Computed values

Cd2HgZnS4 (Pmm2, No. 25), neutral zinc-on-cadmium antisite, 32-site supercell by HISS+SOC -> calculated widest DOS gap near the Fermi level E_F 2.166 eV, calculated energy gap between occupied and unoccupied states 2.166 eV
galena (PbS) (Fm-3m), Ru substituting for Pb, 1 in 16 by sX-LDA (remark: doubtful) -> calculated widest DOS gap near the Fermi level E_F 0.275 eV [experimental value: undoped PbS (NaCl type, Fm-3m): band gap 0.42 eV]
BaMg2SbBi (P3m1, No. 156), substitutional phosphorus on the antimony site, site fraction 1/9 by PBEsol+D3(BJ) -> calculated widest DOS gap near the Fermi level E_F 0.719 eV, calculated energy gap between occupied and unoccupied states 0.719 eV
CdZn5S5Se (R3, No. 146), neutral sulfur-on-selenium antisite, 48-site supercell by hybrid DFT (HSE06) -> calculated widest DOS gap near the Fermi level E_F 2.927 eV, calculated energy gap between occupied and unoccupied states 2.927 eV